{"formula": "Tb3P2S", "sg": "#71", "xc": "r2SCAN+rVV10", "ρ [g/cm³]": 7.09, "E_compound − E_competing phases [meV/atom]": -6, "N(EF) [per eV per atom]": 0.23}
{"formula": "LaMgNi2", "sg": "Pmma", "xc": "DFT (PBEsol)", "ρ [g/cm³]": 6.17, "E_compound − E_competing phases [meV/atom]": 29, "N(EF) [per eV per atom]": 0.74}
{"formula": "Y5AgTe4", "sg": "#87", "xc": "r2SCAN+rVV10", "ρ [g/cm³]": 6.19, "E_compound − E_competing phases [meV/atom]": 21, "cohesive energy of the solid [eV/atom]": 4.80, "N(EF) [per eV per atom]": 0.33}
{"formula": "Sc3S4", "sg": "I4/mmm", "xc": "r2SCAN+rVV10", "ρ [g/cm³]": 3.20, "E_compound − E_competing phases [meV/atom]": 45, "cohesive energy of the solid [eV/atom]": 5.76, "N(EF) [per eV per atom]": 0.26}
{"formula": "Mn2ZnN", "sg": "#63", "xc": "r2SCAN meta-GGA", "ρ [g/cm³]": 6.66, "E_compound − E_competing phases [meV/atom]": 18, "cohesive energy of the solid [eV/atom]": 3.57, "N(EF) [per eV per atom]": 0.30}
{"formula": "spinel Mn ferrite", "sg": "#227", "xc": "r2SCAN+U+rVV10", "ρ [g/cm³]": 4.97, "E_compound − E_competing phases [meV/atom]": -35, "measured": "density 5 g/cm³ (spinel, X-ray density)"}
{"formula": "Zn3Sb2O8", "sg": "#15", "xc": "r2SCAN meta-GGA", "ρ [g/cm³]": 5.96, "E_compound − E_competing phases [meV/atom]": 11, "cohesive energy of the solid [eV/atom]": 4.09}
{"formula": "Zn8ScGa15O32", "sg": "#166", "xc": "r2SCANh", "ρ [g/cm³]": 6.11, "E_compound − E_competing phases [meV/atom]": 8}
{"formula": "CeIr3Si2", "sg": "#74", "xc": "r2SCAN meta-GGA", "ρ [g/cm³]": 13.06, "E_compound − E_competing phases [meV/atom]": 27, "cohesive energy of the solid [eV/atom]": 6.80, "N(EF) [per eV per atom]": 0.53}
{"formula": "Si3TeS2", "sg": "P3m1", "xc": "vdW-DF3-opt2", "ρ [g/cm³]": 3.75, "E_compound − E_competing phases [meV/atom]": 382}
{"formula": "Pt3Sb", "sg": "#139", "xc": "r2SCAN meta-GGA", "ρ [g/cm³]": 17.35, "E_compound − E_competing phases [meV/atom]": 158, "cohesive energy of the solid [eV/atom]": 4.98, "N(EF) [per eV per atom]": 0.55}
{"formula": "ordered In1.75Ga0.25O3", "sg": "#15", "xc": "r2SCAN meta-GGA", "ρ [g/cm³]": 6.98, "E_compound − E_competing phases [meV/atom]": 19, "cohesive energy of the solid [eV/atom]": 4.55}